Within PBE, Ti<sub>2</sub>CdSi (titanium cadmium silicide) in P4/mmm is found to have a density of states within about 0.4 eV of the Fermi level of 0.762 states/eV per atom.
Within PBE, intermetallic Mn<sub>2</sub>Pt<sub>2</sub>GaBi in R3m (↑↓↑↓ spin stacking of (10-10) planes) is found to have a density of states within about 0.4 eV of the Fermi level of 0.558 states/eV per atom, a largest spin moment on one atom of 3.950 μB and an energy relative to the ferromagnetic start of 17.35 meV per Mn atom.
ordered Sn<sub>1.5</sub>Ge<sub>0.5</sub>C in P6<sub>3</sub>mc (-1.5% isotropic strain within the (11-20) plane) was studied in PBEsol, where its density of states within about 0.4 eV of the Fermi level equals 0.183 states/eV per atom and its mean in-plane stress, positive in tension equals -2.845 GPa.
LuMn6Sn4Ge2 in P6/mmm was studied in optB86b-vdW, where its density of states within about 0.4 eV of the Fermi level equals 0.595 states/eV per atom, its spin polarisation near the Fermi level equals -9.97 % and its largest spin moment on one atom equals 2.155 μB.
Within GFN1-xTB (tight binding), NbW<sub>3</sub>S<sub>8</sub> (niobium tungsten sulfide) in P-6m2 ([0001] axis strained uniaxially by +1%) is found to have a density of states within about 0.4 eV of the Fermi level of 0.265 states/eV per atom, an energy relative to the unstrained cell of 0.408 meV/atom and a uniaxial stress, positive in tension of 0.772 GPa.
GeBiSbTe4 in C2/m (+2% biaxial strain in the (001) plane, other dimensions held) was studied in PBE (remark: doubtful: the average over energy may be far from the value at the Fermi level itself, and can even change the other way), where its density of states within about 0.4 eV of the Fermi level equals 0.432 states/eV per atom.
W4Mo3N7 in P-6m2 (P-6m2 order with 7% unlike pairs) was studied in PBE, where its density of states within about 0.4 eV of the Fermi level equals 0.549 states/eV per atom.
Within r2SCAN, intermetallic Cu<sub>12</sub>AlZnBi<sub>2</sub> in P-6m2 (-2.4% uniaxial deformation along [11-20], cell otherwise fixed) is found to have a density of states within about 0.4 eV of the Fermi level of 0.297 states/eV per atom.
Within PBE, Ir2CoNi5Si8 in Pm is found to have a density of states within about 0.4 eV of the Fermi level of 0.324 states/eV per atom.
Co5Pd in Amm2 (+3% biaxial strain in the (001) plane) was studied in PBEsol, where its density of states within about 0.4 eV of the Fermi level equals 1.041 states/eV per atom, its spin polarisation near the Fermi level equals -66.98 %, its largest spin moment on one atom equals 1.764 μB and its mean in-plane stress, positive in tension equals 10.87 GPa.
TaSiC<sub>2</sub> in P3m1 was studied in LDA, where its density of states within about 0.4 eV of the Fermi level equals 0.371 states/eV per atom.
Sn3Si3C4Ge2 in P3m1 was studied in rSCAN, where its density of states within about 0.4 eV of the Fermi level equals 0.130 states/eV per atom.
Within TPSS, WZr<sub>2</sub>SnS<sub>8</sub> (tungsten zirconium tin sulfide) in C2/m is found to have a density of states within about 0.4 eV of the Fermi level of 0.322 states/eV per atom.
Within optB88-vdW, MoReTe4 in C2/m (+1.2% uniaxial strain along [010]) is found to have a density of states within about 0.4 eV of the Fermi level of 0.405 states/eV per atom.
Within PBE, TaV<sub>3</sub>O<sub>8</sub> (tantalum vanadium oxide) in Cmmm (+1.6% isotropic strain within the (100) plane) (remark: doubtful: the average over energy may be far from the value at the Fermi level itself, and can even change the other way) is found to have a density of states within about 0.4 eV of the Fermi level of 0.446 states/eV per atom and a spin polarisation near the Fermi level of 98.87 %.
Within PBE+D3(BJ), Mo3ReS8 in Imm2 (-1.5% biaxial strain in the (010) plane, other dimensions held) is found to have a density of states within about 0.4 eV of the Fermi level of 0.231 states/eV per atom, an energy relative to the unstrained cell of 6.148 meV/atom and a mean in-plane stress, positive in tension of -3.781 GPa.
TaReSn<sub>2</sub>S<sub>8</sub> (tantalum rhenium tin sulfide) in Pmm2 was studied in r2SCAN+rVV10, where its density of states within about 0.4 eV of the Fermi level equals 0.264 states/eV per atom.
CuAl<sub>2</sub>O<sub>4</sub> spinel was studied in PBEsol (remark: not the ground state; doubtful), where its density of states within about 0.4 eV of the Fermi level equals 0.471 states/eV per atom.
NiSe in R-3m was studied in LAK, where its density of states within about 0.4 eV of the Fermi level equals 0.137 states/eV per atom and its largest spin moment on one atom equals 1.182 μB.
Within LDA, Cr<sub>3</sub>P (chromium phosphide) in I-4 (+1.5% isotropic strain within the (001) plane) (remark: doubtful: the average over energy may be far from the value at the Fermi level itself, and can even change the other way) is found to have a density of states within about 0.4 eV of the Fermi level of 1.029 states/eV per atom.
Within LDA (VWN), FePt2Ni9 in P4/mmm (+3% biaxial strain in the (110) plane) is found to have a density of states within about 0.4 eV of the Fermi level of 1.354 states/eV per atom, a spin polarisation near the Fermi level of -49.27 % and a largest spin moment on one atom of 2.832 μB.
Within PW91, CoNi4Si10 in Immm (+1% uniaxial strain along [001]) is found to have a density of states within about 0.4 eV of the Fermi level of 0.243 states/eV per atom, an energy relative to the unstrained cell of 0.667 meV/atom and a uniaxial stress, positive in tension of 1.583 GPa.
intermetallic MnAu in Pm-3m (lattice fixed to that of MnZn) was studied in SCAN, where its density of states within about 0.4 eV of the Fermi level equals 0.414 states/eV per atom and its largest spin moment on one atom equals 3.919 μB. Experiment gives unstrained MnAu (CsCl type, tetragonally distorted at room temperature, P4/mmm) an ordered moment of 4.6 μB (for Mn, extrapolated to 0 K).
Within PBEsol, TaVO<sub>4</sub> (tantalum vanadium oxide) in P-42<sub>1</sub>m (spin polarisation off) is found to have a density of states within about 0.4 eV of the Fermi level of 0.737 states/eV per atom and an energy relative to the ferromagnetic start of 387.3 meV per V atom.
Within PBE, GaBAsSb in P3m1 is found to have a density of states within about 0.4 eV of the Fermi level of 0.104 states/eV per atom, a shear modulus (Hill average) of 43.24 GPa, a Young's modulus (Hill average) of 107.3 GPa, an elastic constant C11 of 121.7 GPa, an elastic constant C12 of 38.75 GPa and an elastic constant C13 of 33.64 GPa.
Within r2SCAN, Ir<sub>3</sub>Se<sub>8</sub> (iridium selenide) in R-3 (remark: doubtful) is found to have a density of states within about 0.4 eV of the Fermi level of 0.282 states/eV per atom.
Sn in Cmce was studied in PBE, where its density of states within about 0.4 eV of the Fermi level equals 0.563 states/eV per atom.
Within r2SCAN, Ta5NbV2C8 in P2/m (+1.5% uniaxial strain along [100], other dimensions held) is found to have a density of states within about 0.4 eV of the Fermi level of 0.380 states/eV per atom, an energy relative to the unstrained cell of 4.470 meV/atom and a uniaxial stress, positive in tension of 8.950 GPa.
intermetallic Ti<sub>3</sub>NbNi<sub>2</sub>Al<sub>6</sub> in P2/m was studied in PBEsol, where its density of states within about 0.4 eV of the Fermi level equals 0.599 states/eV per atom.
Within r2SCAN, MnFe2PtCo8 in Pmm2 is found to have a density of states within about 0.4 eV of the Fermi level of 0.729 states/eV per atom, a spin polarisation near the Fermi level of -55.50 % and a largest spin moment on one atom of 3.232 μB.
CoNiSi4 in R-3m was studied in r2SCAN, where its density of states within about 0.4 eV of the Fermi level equals 0.166 states/eV per atom.
intermetallic MnFe<sub>2</sub>Pd<sub>3</sub>Ni<sub>6</sub> in Pmm2 was studied in PBE, where its density of states within about 0.4 eV of the Fermi level equals 0.781 states/eV per atom, its spin polarisation near the Fermi level equals -42.79 % and its largest spin moment on one atom equals 3.490 μB.